gaseous Ru(CO) (name: carbonylruthenium) was studied in binary-encounter-Bethe (BEB) theory on G0W0 levels//ωB97X-D3(BJ) (remark: not checked against measurements), where its total electron impact ionisation cross-section at 50 eV equals 10.6 Å², its total electron impact ionisation cross-section at 70 eV equals 11.1 Å², its total electron impact ionisation cross-section at 100 eV equals 10.8 Å², its total electron impact ionisation cross-section at 200 eV equals 8.78 Å², its total electron impact ionisation cross-section at 500 eV equals 5.28 Å² and its total electron impact ionisation cross-section at 1000 eV equals 3.24 Å². Within PBEsol, Mo/Al(111) (single adatom, 3% biaxial compression) (remark: not checked against measurements; the adatom is metastable, as it's lower once it enters or rearranges the surface; functionals disagree on its spin) is found to have a minimum activation energy for surface diffusion by hopping of 0.441 eV and an energy barrier for the exchange mechanism with a surface atom of 0.909 eV.